Simulation summary

According to HSE06, C₁₀H₁₈CuN₄O₁₄P₄ (P-1) has a maximum magnitude of the atomic-sphere moment μ(Cu) of 0.77 Bohr magnetons.
According to r2SCAN+rVV10, C₁₀H₆Br₂Cl₄CuN₂ (C2/c) has an electron m* (∥ b) of 34 m₀.
At the r²SCAN level, Na2PtIr2S6 (C2/m) shows a mean atomic volume of 19.5 Å^3/atom.
According to r2SCAN+U, Ra₂LuPuO₆ (Fm-3m) has a mean atomic volume of 16.5 Å^3/atom.
At the r2SCAN+rVV10 level, Ni5IrTe12 (C2/m) shows a Bader partial charge averaged over Ni sites of 0.07 e, a Bader partial charge averaged over Ir sites of -0.41 e and a Bader partial charge averaged over Te sites of 0.01 e.
According to r²SCAN, YSc3Ga2 (Pmc21) has a Ga 4p PDOS per atom integrated over occupied states of 2.9 and a barycentre of the filled part of the Ga 4p band referenced to the Fermi energy of -1.51 eV.
According to r²SCAN, Na₂CaTiO₄ (I-42m) has a Ti 3d PDOS per atom integrated over occupied states of 2.1, a mean energy of the filled titanium 3d states measured from the valence band edge of -1.77 eV, an O 2p PDOS per atom integrated over occupied states of 5.1 and a mean energy of the filled oxygen 2p states measured from the valence band edge of -1.10 eV.
According to r2SCAN+rVV10, Li₃PaI₂Cl₆ (C2/m) has an energy above the convex hull of 66 meV/atom, a crystal binding energy relative to isolated atoms of 3.73 eV/atom, a density of 3.68 g/cm3 and an energy of formation including the spin-orbit interaction of -1.858 eV/atom.
According to r²SCAN, Ti₃Ru₂Au (P4/mmm) has an imaginary part of the dielectric constant due to interband transitions at 3 eV of 25 and an imaginary part of the dielectric constant due to interband transitions at 5 eV of 12.
At the r²SCAN level, Hf₂Mn₇ (C2/m) shows a resistivity–mean free path product along the worst axis of 40.6 ×10⁻¹⁶ Ω m² and a transport spin polarization of 30 %.
According to r²SCAN, Ti₂Rh₉Cu (P4/mmm) (remark: metallic, and in good metals electrons carry most of the heat) has a B/G of 2.01, a v_l of 6.15 km/s, a shear-wave speed c_s of 3.36 km/s, a v_m of 3.75 km/s, a Debye temperature of 466 K and a minimum lattice thermal conductivity κ_min of 1.2 W/m·K.
At the r2SCAN+rVV10 level, RbOsCl₂F₆ (Pmmn) shows an electron m* (∥ b) of 3.5 m₀ and an electron effective mass along a of 3.8 m₀.